Calculated properties

compound, method, remark, energy of the most stable site referenced to the pristine-sheet adatom [eV]
one Si atom on suspended graphene with a hexagonal hexavacancy whose 6 edge carbons are substituted with O, RPBE-D3(0) on r²SCAN+rVV10 geometries, barely checked against measurements; bonds of the sheet break open, -2.06